First-principles data

Within hybrid DFT (HSE06), the Cu–Si complex (Cu_i–Si_Hf) in monoclinic hafnia (charge +2, spin 1/2, about C1 symmetry, nucleus: O with 1 Si at 1.84 Å, 1 Cu at 1.91 Å and 2 Hf at 2.40 to 2.42 Å, 1.91 Å from the atom with the most spin) is found to have a net p spin on the atom (in its PAW sphere) of 0.082 electrons. The Si–Cl complex (Si_Al–Cl_O) in sapphire (aluminum oxide) (charge -1, spin 1/2, about C1 symmetry, nucleus: O with 3 Al at 1.82 to 1.88 Å and 1 Si at 2.03 Å, 2.03 Å from the atom with the most spin) was studied in hybrid DFT (HSE06), where its net p spin on the atom (in its PAW sphere) equals 0.034 electrons.